First-principles data

[LDA] orthorhombic AlBN2 (Amm2) (remark: doubtful: the cell and its end members may not have kept one structure): energy of mixing from BN and AlN in the P-6m2 structure = 208.6 meV/atom